{"formula": "monoclinic Cu₄Al₂InBS₈", "sg": "C2", "case": "biaxial ε∥ = -0.5%, (001) plane", "xc": "PET-OMAD-S (machine-learned potential)", "strain-induced change in total energy [meV per atom]": 0.425, "direction-averaged in-plane stress σip (positive for tension) [GPa]": -0.766}